DFT results

1. non-crystalline InGaZnO<sub>4</sub> formed by cooling at 3 kelvin per picosecond, Ga atom (bonded to 5 O; 3.85 Å from the defect) at an O vacancy holding one H (charge -1; as H on metal; the missing O was bonded to 3 In; nearest metals In at 1.6 Å, In at 2.1 Å, In at 2.2 Å, Ga at 2.9 Å and Ga at 3.5 Å): HSE06 on r2SCAN geometries (remark: such values missed their lab check; a learned potential made the glass; metals trap two of the electrons, and in HSE06 such forms are almost never as stable as charge +1) C_Q (e²qQ/h) of ⁷¹Ga 5.5 MHz